With GGA-PBEsol, we obtain for Sc4YLa3Sb4 (I4mm, No. 107) (remark: without LO-TO splitting) an ω_max(Γ) of 239 cm^-1.
Calculations on RhRu2LuB2 (Cmmm, No. 65) with r²SCAN yield a density ρ of 10.81 g cm⁻³, a mean nearest-neighbor separation of 2.306 Å, a lattice constant a of 5.518 Å, a length of lattice vector b of 9.316 Å, a c-axis length of 2.998 Å and a Lu-site bond length averaged over the 20 nearest neighbours of 3.109 Å.
With GGA-PBEsol, we obtain for Zr2Hf (P6/mmm, No. 191) a DOS near E_F (about ±0.2 eV) of 0.781 states/eV per atom and an average Fermi velocity of 3.755 10⁵ m/s.
With GLLB-SC, we obtain for PbHgS2 (P-4m2, No. 115) (at p = 0.5 GPa) a calculated direct gap E_g,dir of 1.794 eV.
With GGA-PBEsol, we obtain for Ag4PdRh (Pmmm, No. 47) (remark: without LO-TO splitting) an ω_max(Γ) of 201 cm^-1.
With r²SCAN, we obtain for FeCuBaYO5 (P4mm, No. 99) (remark: not the ground state) a total magnetic moment per atom of 0.54 μB/atom.
With BEEF-vdW, we obtain for PdNiSn (P4/nmm) an atomic volume of 16.7 Å3/atom.
Calculations on ScYRb2S4 (P2/m, No. 10) with r²SCAN+D3(BJ)-ATM yield a hole effective mass m_h* harmonically averaged over directions of 0.558 mₑ.
With GGA-PBEsol, we obtain for HfMg2O4 (C2/m, No. 12) (-2.25% biaxial strain parallel to (100), zero out-of-plane strain) a calculated band gap E_g of 3.91 eV.
Calculations on Pd4Mo (R-3m, No. 166) (+1.5% biaxial strain parallel to (0001), zero out-of-plane strain) with SevenNet-0 (machine-learned potential) (remark: without LO-TO splitting) yield an ω_max(Γ) of 238 cm^-1.
With HSE, we obtain for IrRh3In4 (Im-3m) a calculated band gap E_g of 0.00 eV.
With GGA-PBEsol, we obtain for zircon VLuO4 (ε = +2.4% along [001], all other strain components zero) an elastic strain energy of 6.742 meV/atom and an applied uniaxial stress (σ > 0 for tension) of 6.867 GPa.